Computed values

According to WC, Lu2InGaSe6 [#187] (at 6 GPa) has a theoretical band gap of 0.00 eV. At the PBE0@PBE level, orthorhombic lead(II) chloride shows a theoretical band gap of 5.51 eV. In the lab, it shows a band gap of 4.86 eV (orthorhombic, 5 K, from n=1 and n=2 excitons, assumed hydrogenic, exciton series). According to rSCAN, 4H-silicon carbide (biaxially strained by +0.8% in the (0001) plane) has a theoretical band gap of 2.61 eV. In the lab, unstrained SiC (4H, P63mc) shows a band gap of 3.25 eV (indirect). At the HSE06@PBE level, MgCdZn2O4 [Pm] shows a theoretical band gap of 2.19 eV. At the PBEsol level, FeCo2Pd [#99] (biaxially strained by +3.6% in the (110) plane) shows a theoretical band gap of 0.00 eV. At the PBE level, AuCuSn2 [#162] shows a theoretical band gap of 0.00 eV. At the HSE06@PBE level, CaCO3 [Ama2] shows a theoretical band gap of 6.71 eV. According to GW (G0W0@PBE), GaAl2P3 [P3m1] (on the lattice of GaAl2As3) has a theoretical band gap of 1.90 eV.